Calculated properties

When Mn3Co2Ni7 (space group Pmmm) is calculated with MEAM (force field), the bulk modulus B0 is 179 GPa.

We ran PET-OMat-S (machine-learned potential) on ordered Hg0.25Zn0.75S (space group R3m) and found that its bulk modulus B0 is 62 GPa.

When Ni2Cu7 (space group P-31m) is calculated with EAM (force field), the bulk modulus B0 is 134 GPa.

We ran PET-OMAD-S (machine-learned potential) on Ga5InBP7 (space group R3m) and found that its bulk modulus B0 is 81 GPa.